Simulation summary

formula  space group  case  observed  functional  ionization energy [eV]
SnPb2S3  Immm  (010) surface, 8.8 Å film  -  DFT (LDA)  4.31
ordered Sn₀.₅Ge₀.₂₅Si₀.₂₅  R3m  (112̄0)-oriented surface, d_slab = 6.5 Å, hydrogen termination  -  DFT (PBEsol)  4.73
InAlN2  I-42d  (110) surface, 10.0 Å film  -  DFT (r2SCAN)  5.50
ZnSnO₃  -  (001) film, roughly 12 Å in thickness, outermost O sites occupied by S  -  DFT (PBEsol)  5.97
ordered Ga₀.₂Al₀.₈P  I4̄m2  (100)-oriented surface, 5.8 Å thick film  -  BLYP+D3  5.13
SnO2  I-42d  (110) surface, 10.3 Å film  SnO2 (P42/mnm): ionisation energy = 8.6 eV  DFT (PBE)  7.78
BaHgO₂  R3̄m  (112̄0)-oriented surface, 6.3 Å thick film  -  PBE0@PBE  5.58
ordered In₀.₆Ga₀.₄As  Cm  (112̄0)-oriented surface, 8.4 Å thick film  -  DFT (r2SCAN)  5.18